- oxygen vacancy near the a-SiO2/a-InGaZnO4 interface (model 2), a-InGaZnO4 side, 3.2 Å from interface 1, local coordination 2 Ga + 1 Zn: DFT-HSE06 (remark: one site in one model; this method missed its lab check) isotropic Ga-69 hyperfine coupling constant of the atom with the largest spin density, charge state +1 3311.0 MHz